(CH₃)₃CNH₂ on N(CH₃)₂-precovered Mo(110) (3.6 N(CH₃)₂/nm²), slab cell with a surface area of 1.12 nm² | rev-vdW-DF2 (remark: this method missed its lab check on clean surfaces; the layer rearranges into a higher form than its reference, and a lower one may exist) | E_ads (negative if bound) -0.18 eV | ΔΔE_ads vs. clean surface (positive = weaker binding) 1.16 eV
NO on C₂H₅-precovered Ru(0001) (4.9 C₂H₅/nm²), slab cell with a surface area of 1.02 nm² | optB88-vdW//rev-vdW-DF2 (remark: the same calculation in rev-vdW-DF2 missed its lab check on clean surfaces; the layer has a lower arrangement that the search missed; the search may have missed a lower arrangement of the layer) | E_ads (negative if bound) -2.96 eV | ΔΔE_ads vs. clean surface (positive = weaker binding) -0.17 eV
B2H6 adsorbed on α-cristobalite SiO2(101) with 4.9 F per nm², coverage 0.61 per nm², intact | rev-vdW-DF2//r2SCAN+rVV10 (remark: not checked against measurements) | adsorption energy E_ads (negative = exothermic) -0.22 eV
Rh(hfac)(CO)2 adsorbed on Rh(211) precovered with 5.6 Al per nm², 1.78 nm² cell, hfac: hexafluoroacetylacetonate | r2SCAN+rVV10//rev-vdW-DF2 (remark: the same calculation in rev-vdW-DF2 missed its lab check on clean surfaces; it may split as it lands; the slab's lower magnetic state isn't used) | E_ads (negative if bound) -6.16 eV